r2SCAN run on WMoB (P4/mbm) (remark: with spin-orbit coupling) finished: formation energy ΔEcp relative to the most competing phases = 55 meV per atom
r2SCAN run on Be7Ni8Cr14Sn2O40 (Pm) finished: formation energy ΔEcp relative to the most competing phases = 85 meV per atom
r2SCAN+U run on monoclinic Ti2OsO6 (titanium osmium oxide) (P21/c, no. 14) finished: formation energy ΔEcp relative to the most competing phases = 19 meV per atom
r2SCAN+rVV10 run on monoclinic intermetallic AgGaSn2Bi4 (Cm, no. 8) finished: formation energy ΔEcp relative to the most competing phases = 19 meV per atom